Computed values

## In₂BiSbSe₄ (P2/m, monoclinic), +0.8% (001) biaxial strain
r2SCAN meta-GGA results
longest distance from Bi to its first shell of neighbours: 2.987 Å
strain normal to the (001) plane: -0.987 %

## BiNbO₄ (Cmc2₁, orthorhombic), [010] axis strained uniaxially by +2.25%
r2SCAN meta-GGA results
longest distance from Bi to its first shell of neighbours: 2.844 Å
mean transverse strain: -0.206 %